Simulation summary

crystal  symmetry  theory  remark  energy of mixing ΔE_mix (reference states: Cu₃SbSe₄ and Cu₃SbTe₄, both in space group I-42m) [meV per atom]
Cu3SbTe2Se2  C2  hybrid DFT (HSE06)  doubtful: it includes the strain energy of another functional's geometry  9.506